{"formula": "(0001)-oriented β-Si3N4 capped with Cl and NH at respective areal densities of 6.0 and 6.0 per nm²", "case": "etch step (*N)SiCl3 + HF(g) → *NH + SiCl3F(g) (HF breaking the last Si-N back bond; once the site has reacted with 2 HCl), 1.50 nm² cell", "xc": "HSE06-D3(BJ)//r2SCAN+rVV10", "remark": "includes the strain of a crowded layer; one edge is a state of the slab's back", "lowest unoccupied level of the slab (after the step, with any gaseous product gone, relative to vacuum) [eV]": -1.90}
{"formula": "thermal ALD of Al3Ti on Al-terminated Al3Ti(110) using Ti(C6H6)2 followed by AlH3(N(CH3)3)", "case": "doses: 10 Pa for 2 s then 100 Pa for 10 s, with 5 s purges", "xc": "a mean-field microkinetic model on optB88-vdW//rev-vdW-DF2 (worse than guessing on published processes)", "remark": "this model missed its lab check; the model has no sink for the precursor's carbon, so any that stays limits growth; the cycles deposit an excess of the co-reactant's metal; the co-reactant alone keeps depositing its own metal", "net Al growth per cycle (200 °C) [atoms/nm²]": 1.3e+07, "net Ti growth per cycle (200 °C) [atoms/nm²]": 0.00}